DFT results

amorphous SiO2 bearing 4.1 OH per nm², with adsorbed TiBr4, intact molecule, surface coverage 0.69 nm^-2
functional: HSE06-D3//r²SCAN+rVV10
remark: the same calculation in r2SCAN+rVV10 missed its lab check; one small patch, and a learned potential made the glass; the surface is metastable, as it has a lower form
adsorption energy (negative if bound): -1.00 eV

SiHCl3 adsorbed on the fluorinated α-Al2O3(0001) surface with a bridging F density of 15.3 nm⁻², intact molecule, surface coverage 0.73 nm^-2
functional: HSE06-D3//r²SCAN+rVV10
remark: not checked against measurements
adsorption energy (negative if bound): -0.43 eV

CH4 adsorbed on fluorinated monoclinic HfO2(001), with 7.6 bridging F per nm², coverage 0.95 per nm², intact
functional: ωB97M-V//r²SCAN+rVV10
remark: not checked against measurements; one of several forms of this termination; the surface is metastable, as it has a lower form
adsorption energy (negative if bound): -0.30 eV

Mo(111) with adsorbed AlF
functional: rev-vdW-DF2
remark: this method missed its lab check
adsorption energy (negative if bound): -3.09 eV
formation energy (against Al(s), HF(g) and H2(g)): -3.03 eV